Task: estimate the r²SCAN result for Ta2RhPt (P4/mmm).
Answer: formation energy -0.63 eV per atom

Q: What does r²SCAN give for CuSF (P-1)?
A: The mean Bader basin volume (Cu) is 10.5 Å³, the mean Bader basin volume (S) is 18.9 Å³ and the mean Bader basin volume (F) is 12.9 Å³.